compound & space group & system & theory & remark & isotropic ³¹P hyperfine coupling a [MHz] & axial ³¹P hyperfine coupling b (A∥ = a + 2b) [MHz] \\
\hline
zinc-blende GaP & F-43m & Si on Ga's site next to a vacancy of Ga, charge 0, spin 1, about Cs symmetry, nucleus: P with 4 Ga at 2.36 to 2.38 Å, 3.84 Å from the atom with the most spin, mean of 2 alike & PBEsol on HSE06 geometries & the isotropic part lacks core polarization; in a test radical the isotropic part was over 25% off the all-electron value & 16.4 & 9.28 \\